Calculated properties

CaBi2TeSe3 (space group Pnma) by r2SCAN meta-GGA => magnetic moment 0.00 μB per atom
Mn4WTa3 (space group #229) by r2SCAN meta-GGA => magnetic moment 0.00 μB per atom
SnSc2Au2S4 (space group #6) by r2SCAN+rVV10 => magnetic moment 0.00 μB per atom
CaBiO5P (space group #14) by r2SCAN+rVV10 => magnetic moment 0.00 μB per atom
InSe (space group #12) by r2SCAN+rVV10 => magnetic moment 0.00 μB per atom
LiK3Ge4 (space group #62) by HSE06 hybrid DFT => magnetic moment 0.00 μB per atom
ScFeCoO4 (space group #160) by r2SCAN+U => magnetic moment 0.00 μB per atom
Rh4Zn3Si (space group R-3m) by r2SCAN meta-GGA => magnetic moment 0.00 μB per atom
BaNi4O8 (space group R-3m) by r2SCAN+U => magnetic moment 0.00 μB per atom
Ti3AlN5 (space group #8) by r2SCAN meta-GGA => magnetic moment 0.00 μB per atom
V2RhO5 (space group #15) by r2SCAN+U => magnetic moment 0.38 μB per atom
GaFeCu2S4 (space group #4) by r2SCAN meta-GGA => magnetic moment 0.00 μB per atom
Ni3Ga2Sb4 (space group I4/mmm) by r2SCAN+rVV10 => magnetic moment 0.00 μB per atom
Ni4HfAs4 (space group #12) by r2SCAN+rVV10 => magnetic moment 0.00 μB per atom
SiAs9 (space group #12) by r2SCAN meta-GGA => magnetic moment 0.00 μB per atom
NiYBO4 (space group #164) by r2SCAN+U => magnetic moment 0.00 μB per atom
Mg5Se3S2 (space group #2) by r2SCAN+rVV10 => magnetic moment 0.00 μB per atom
Ga5Ge2 (space group #12) by r2SCAN meta-GGA => magnetic moment 0.00 μB per atom
Bi4O2(SO4)S3 (space group P-1) by r2SCAN+rVV10 => magnetic moment 0.00 μB per atom
Cr2Si5O12 (space group F222) by r2SCAN+U => magnetic moment 0.00 μB per atom
AuCu4Pd5Ni2 (space group #123) by DFT (PBEsol) => magnetic moment 0.00 μB per atom
Al9Fe6Ge (space group #99) by r2SCAN meta-GGA => magnetic moment 0.00 μB per atom
LaHfO (space group P-3) by r2SCAN meta-GGA (remark: the magnetic order is undecided) => magnetic moment 0.00 μB per atom
TaAs (space group #187) by r2SCAN meta-GGA => magnetic moment 0.00 μB per atom